bare (0001) surface of α-Al₂O₃, C atom (in C5H7O2; bonded to O and 2 C; one of 2 alike) of reacted acetylacetone (enol) (split into C5H7O2 (on Al) and H (on O)), 0.73 nm⁻² coverage
functional: r2SCAN ΔSCF on r2SCAN+rVV10 geometries
remark: other products may be lower; less sure, as electrons probably drifted into a level that the hole pulls down
C 1s core-electron binding energy (CEBE) from the adsorbate-free substrate's vacuum level on a scale anchored to one measured line: 292.53 eV